Simulation summary

| formula | symmetry | case | functional | remark | result |
|---|---|---|---|---|---|
| a-SiBCN containing 8 at.% H (Si28B24N54C8H10 cell) | - | one H2O molecule, at the migration bottleneck of one glass model, centred 1.7 Å from the nearest atom before gas insertion, tightest contact 1.63 Å from guest O to host B | r2SCAN on r2SCAN+rVV10 geometries | not checked against measurements; the glass is a bond-switching model; for the intact gas, which may also react with the glass; the gas only turns or shifts at the saddle | E_TS − E_gas for permeation (TS: highest point of the easiest path through the glass, gas: free-gas reference state) 0.41 eV; migration barrier from the lowest-energy site to the highest saddle point on the most favorable path through the glass 1.42 eV |
| the gas-phase reaction NbF4 → NbF3 + F | - | - | a collision-limit estimate on CCSD(T)//PBE0-D3(BJ) with Lindemann falloff | not checked against measurements; a ground state's spin is unsure | upper-limit log10 k (k in s⁻¹) at 300 °C with 100 Pa of N2 as bath gas -32.9 |
| the reaction CHNH* → HCN* + H* on Si-terminated NbSi2(10-12) | - | - | r2SCAN+rVV10//rev-vdW-DF2 | not checked against measurements | reaction energy E_rxn, non-interacting separate adsorbates -0.35 eV |
| hexagonal La2O3 | P-3m1 | Pd on La's site | DFT-r2SCAN | - | nearest-neighbour Pd–O distance, charge state -3 2.06 Å; palladium displacement from the lattice site in the -3 charge state 1.19 Å |